DFT results

Ti6RuRh (I4/mmm), lattice parameters set to Zr6RuRh values / r²SCAN / bulk modulus: 44 GPa
MnRhCoSi (F-43m), (001) biaxial strain, ε_∥ = -3%, ε_⊥ = 0 / HSE06 / net magnetic moment: 1.25 μB per atom
beta-SnSe (Cmcm), (001)-plane biaxial strain: -1.5% / r2SCAN+rVV10 / lattice constant a: 4.183 Å / lattice constant b: 11.62 Å / lattice constant c: 4.267 Å / density: 6.332 g/cm³ / mean distance to the nearest neighbour: 2.698 Å / shortest distance from Se to its first shell of neighbours: 2.698 Å [expt.: unstrained SnSe (Pnma): density 6.179 g/cm³]
ScTaPt4Ga2 (P-6m2), under 9 GPa / MS0 / density of states within about 0.2 eV of the Fermi level: 0.404 states/eV per atom
TaW7 (P4/mmm), (100)-plane biaxial strain: +2% / EAM (force field) / energy relative to the unstrained cell: 19.74 meV/atom / mean in-plane stress, positive in tension: 9.455 GPa
LiLuNiSi (F-43m) / LDA / bulk modulus: 123 GPa
Ti3Al7 (C2/m) / LDA (remark: doubtful: it includes the strain energy of another functional's geometry) / formation energy: -0.43 eV per atom
LaRu4Sb12 (Im-3), ε_[001] = +0.75%, uniaxial / r²SCAN / volume: 24.0 Å³ per atom